When amorphous indium zinc oxide (In:Zn = 1:3 in atomic ratio) with interstitial hydrogen (3-site average, hydroxyl O surrounded by 1 In and 1 Zn) is calculated with DFT-HSE06 (remark: a learned potential made the glass; not checked against measurements), the Ea,min (single proton hop to another O, q = +1) is 0.87 eV. We ran DFT-HSE06 on substitutional hydrogen on an oxygen site, H_O, in amorphous indium gallium zinc oxide (In:Ga:Zn = 1:1:2) (averaged over 4 sites with neighbourhood 2 In + 2 Zn) (remark: a learned potential made the glass; not checked against measurements) and found that its lowest saddle-point energy relative to the metal-bound H state for a single hop to a hydroxyl, q = +1 is 1.29 eV.